Calculated properties

DFT-LDA predicts that TaHf₂SSe₅ (space group No. 8) has a N(E) within ~0.2 eV of EF of 0.339 states/eV per atom.

MS1 predicts that Hf₄BP₃ (space group No. 221) (at a pressure of 4.5 GPa) has a N(E) within ~0.2 eV of EF of 0.333 states/eV per atom.

r2SCAN meta-GGA gives Y5C (space group R-3m) (+2.4% uniaxial strain along [1-100], other dimensions held) a N(E) within ~0.2 eV of EF of 1.195 states/eV per atom, an elastic strain energy of 4.993 meV per atom and a uniaxial tensile stress (negative in compression) of 2.268 GPa.

r2SCAN meta-GGA predicts that MoAu₃ (space group No. 139) has a N(E) within ~0.2 eV of EF of 0.708 states/eV per atom, a mean carrier speed at the Fermi energy of 3.171 10⁵ m/s, a degree of spin polarisation around EF of 27.44 % and a largest local magnetic moment (spin contribution) of 2.192 μB.

DFT-LDA predicts that Fe₃AlN₄ (space group No. 160) (-1.2% (0001) biaxial strain) has a N(E) within ~0.2 eV of EF of 0.672 states/eV per atom and a largest local magnetic moment (spin contribution) of 0.000 μB.

DFT (PBEsol) predicts that ordered Ba₀.₅Sr₀.₅IrO₃ (space group No. 156) has a N(E) within ~0.2 eV of EF of 0.513 states/eV per atom.

DFT (PBEsol) gives CsCl-type PdAl (-0.5% [111] uniaxial strain) a N(E) within ~0.2 eV of EF of 0.316 states/eV per atom, a mean carrier speed at the Fermi energy of 10.42 10⁵ m/s, an elastic strain energy of 0.350 meV per atom and a uniaxial tensile stress (negative in compression) of -1.199 GPa.

DFT (PBEsol) predicts that UCr₂ (space group No. 74) has a N(E) within ~0.2 eV of EF of 1.622 states/eV per atom.

WC gives Rh2SiAs (space group Pmc21) a N(E) within ~0.2 eV of EF of 0.190 states/eV per atom.

r²SCAN+rVV10 gives Ir₇In (space group No. 225) (remark: doubtful) a N(E) within ~0.2 eV of EF of 0.711 states/eV per atom.

r2SCAN meta-GGA gives Sc₃Se₂S₂ (space group No. 12) (-2% [010] uniaxial strain) a N(E) within ~0.2 eV of EF of 0.441 states/eV per atom, an elastic strain energy of 3.182 meV per atom and a uniaxial tensile stress (negative in compression) of -2.223 GPa.

r2SCAN meta-GGA gives ordered Hf₀.₅Zr₀.₅TaN₂ (space group No. 160) (in the HfZrV₂N₄ lattice) a N(E) within ~0.2 eV of EF of 0.327 states/eV per atom.

DFT-LDA predicts that CoPt₂Ni₅ (space group No. 139) (-1.5% [001] uniaxial strain) has a N(E) within ~0.2 eV of EF of 1.468 states/eV per atom, a degree of spin polarisation around EF of -60.50 % and a largest local magnetic moment (spin contribution) of 1.813 μB.

DFT-LDA predicts that Fe₂S₃ (space group No. 167) has a N(E) within ~0.2 eV of EF of 0.646 states/eV per atom.

PBEsol+SOC gives Nb₃Co₂PtSi₃ (space group No. 156) a N(E) within ~0.2 eV of EF of 0.600 states/eV per atom, a largest local magnetic moment (spin contribution) of 0.435 μB and a max. abs. orbital moment on a single atom of 0.014 μB.

DFT (PBEsol) gives YNi₃Al₂ (space group No. 65) a N(E) within ~0.2 eV of EF of 0.753 states/eV per atom.

vdW-DF-C09 predicts that Ta₂Nb₂VC₅ (space group No. 160) (+1.5% (0001) biaxial strain) has a N(E) within ~0.2 eV of EF of 0.379 states/eV per atom.

HSE03 predicts that V₆PdPt (space group No. 200) has a N(E) within ~0.2 eV of EF of 1.055 states/eV per atom.

WC gives Mn₂CoPb₃ (space group No. 65) a N(E) within ~0.2 eV of EF of 1.001 states/eV per atom, a degree of spin polarisation around EF of -19.82 % and a largest local magnetic moment (spin contribution) of 2.634 μB.

HSE06 hybrid DFT gives La₂Ru₃Pd₄ (space group No. 69) a N(E) within ~0.2 eV of EF of 0.506 states/eV per atom.

r2SCAN meta-GGA gives BaCu₂P₂ (space group No. 139) (+1.2% (100) biaxial strain) a N(E) within ~0.2 eV of EF of 0.501 states/eV per atom, an elastic strain energy of 2.292 meV per atom and an average in-plane stress (σxx + σyy)/2 (tensile > 0) of 1.694 GPa.

optPBE-vdW gives HfVSi (space group No. 189) a N(E) within ~0.2 eV of EF of 1.057 states/eV per atom, a degree of spin polarisation around EF of 46.76 % and a largest local magnetic moment (spin contribution) of 0.453 μB.

HSEsol gives In₂BiTe (space group No. 166) a N(E) within ~0.2 eV of EF of 0.310 states/eV per atom and a mean carrier speed at the Fermi energy of 11.12 10⁵ m/s.

r2SCAN meta-GGA predicts that PbTe₂ (space group No. 140) has a N(E) within ~0.2 eV of EF of 0.058 states/eV per atom, a shear modulus (VRH average) of 15.80 GPa, a VRH Young's modulus of 41.99 GPa, a second-order elastic constant C11 of 58.40 GPa, a second-order elastic constant C12 of 49.02 GPa and a second-order elastic constant C13 of 26.21 GPa.

vdW-DF predicts that Zr₄Ti₂MoBi (space group No. 38) has a N(E) within ~0.2 eV of EF of 0.868 states/eV per atom.

DFT (PBEsol) gives EuGe3 (space group P63/mmc) a N(E) within ~0.2 eV of EF of 0.579 states/eV per atom, a degree of spin polarisation around EF of 31.44 % and a largest local magnetic moment (spin contribution) of 6.467 μB.

HSE06 hybrid DFT predicts that Ca2MgCo2 (space group Immm) (on the lattice of Ca2MgRh2) has a N(E) within ~0.2 eV of EF of 0.499 states/eV per atom, a degree of spin polarisation around EF of -21.32 % and a largest local magnetic moment (spin contribution) of 1.910 μB.

DFT-LDA predicts that face-centered cubic Ru has a N(E) within ~0.2 eV of EF of 1.024 states/eV per atom and a mean carrier speed at the Fermi energy of 7.111 10⁵ m/s.

HSE06 hybrid DFT predicts that Au3Sn4 (space group C2/m) has a N(E) within ~0.2 eV of EF of 0.332 states/eV per atom.

r2SCAN meta-GGA gives YbPd₂Pt (space group No. 123) (-1.6% (001) biaxial strain) (remark: doubtful: the average over energy may be far from the value at the Fermi level itself, and can even change the other way) a N(E) within ~0.2 eV of EF of 4.462 states/eV per atom.

DFT-LDA predicts that CuNbSe3 (space group R-3) has a N(E) within ~0.2 eV of EF of 0.420 states/eV per atom.

LAK predicts that Ti₂ZnN MAX phase has a N(E) within ~0.2 eV of EF of 0.451 states/eV per atom.